First-principles data

[ωB97X-D3(BJ)] gas-phase ligand exchange between RuOF4 and Zn(C2H5)2 to form RuO(C2H5)F3 and Zn(C2H5)F: Ru–F bond distance (reacting bond, first reactant) = 1.83 Å, Mayer bond order of the reacting Ru-F bond in the first reactant = 0.83, q(Ru) (Hirshfeld, reactant 1) = 1.00 e, length of the reacting Zn–C bond in the second reactant = 1.96 Å, second-reactant Mayer bond order for the Zn–C bond that undergoes reaction = 0.97, Hirshfeld partial charge on the Zn atom of the second reactant = 0.48 e
[ωB97X-D3(BJ)] gas-phase ligand-exchange intermediate (reactants RuHF4 + BH3, products RuH2F3 + BH2F), quartet, with both the old and the new bonds: Ru-F bond length (bond that breaks during the reaction) = 2.04 Å, Ru-F Mayer bond order (bond broken by the reaction) = 0.39, B-H bond length (bond that breaks during the reaction) = 1.35 Å, B-H Mayer bond order (bond broken by the reaction) = 0.52, Ru-H internuclear distance for the bond formed in going from reactants to products = 1.87 Å, Ru-H MBO (bond formed on reaction) = 0.43
[ωB97X-D3(BJ)] the gas-phase protolysis RuClF4 + HCl → RuCl2F3 + HF: Ru–F bond distance (reacting bond, first reactant) = 1.83 Å, Mayer bond order of the reacting Ru-F bond in the first reactant = 0.88, q(Ru) (Hirshfeld, reactant 1) = 0.91 e, length of the reacting H–Cl bond in the second reactant = 1.28 Å, second-reactant Mayer bond order for the H–Cl bond that undergoes reaction = 0.99
[ωB97X-V] product adduct in the gas-phase ligand-exchange reaction of RuOF4 with GeH4 to give RuH(O)F3 and GeH3F, singlet: Ru-F bond length (bond that breaks during the reaction) = 2.43 Å, Ru-F Mayer bond order (bond broken by the reaction) = 0.20, Ge-H bond length (bond that breaks during the reaction) = 3.95 Å, Ge-H Mayer bond order (bond broken by the reaction) = 0.00, Ru-H internuclear distance for the bond formed in going from reactants to products = 1.56 Å, Ru-H MBO (bond formed on reaction) = 0.88